First-principles data

According to r2SCAN+rVV10, Hf(NEtMe)4 adsorbed on a free monolayer of h-BN (0.74 intact molecules per nm²) has a shortest nonbonded distance from adsorbate H to surface B of 2.48 Å and a largest change in Hf-N bond length on adsorption of 0.019 Å.